Simulation summary

formula, space group, theory, result
KCaCrF6, P-31c, r2SCAN+U, nearest neighbours (Cr–F) 1.92 Å; nearest neighbours (Ca–F) 2.26 Å; nearest neighbours (K–F) 2.66 Å
Lu-123 (Ba2LuCu3O7), -, r2SCAN, nearest neighbours (Cu–O) 1.85 Å; nearest neighbours (Lu–O) 2.35 Å; nearest neighbours (Ba–O) 2.72 Å
Hf2ZrGaN, Cmcm, r2SCAN, nearest neighbours (Hf–N) 2.25 Å; nearest neighbours (Zr–N) 2.27 Å; nearest neighbours (Zr–Ga) 2.80 Å
SrZrBi2, R-3m, r2SCAN+rVV10, nearest neighbours (Zr–Bi) 3.02 Å; nearest neighbours (Sr–Bi) 3.33 Å
C11H14AuCl4NOS, P-1, r2SCAN+rVV10, nearest neighbours (N–H) 1.05 Å; nearest neighbours (H–C) 1.08 Å; nearest neighbours (N–C) 1.32 Å; nearest neighbours (C–C) 1.38 Å; nearest neighbours (C–O) 1.45 Å; nearest neighbours (C–S) 1.69 Å
Rb3InNp3S8, R-3m, r2SCAN+rVV10, nearest neighbours (In–S) 2.70 Å; nearest neighbours (Np–S) 2.78 Å; nearest neighbours (Rb–S) 3.32 Å
Sc2V4Si3C3, C2/c, r2SCAN, nearest neighbours (V–C) 1.99 Å; nearest neighbours (Sc–C) 2.28 Å; nearest neighbours (Si–Si) 2.60 Å
Ti2Ta2Mo, C2/m, r2SCAN, nearest neighbours (Ti–Mo) 2.70 Å; nearest neighbours (Ta–Mo) 2.72 Å